DFT-PBEsol predicts that a free-standing [100] NW (diameter 1.74 nm) of AlCo [Pm-3m] (60 atoms per unit cell, composition Al30Co30, T = 300 K, transport along the wire axis, projected onto atomic spheres) (remark: the k-mesh may miscount a channel) has a fraction of the ballistic conductance carried by undercoordinated atoms of 64.0 %.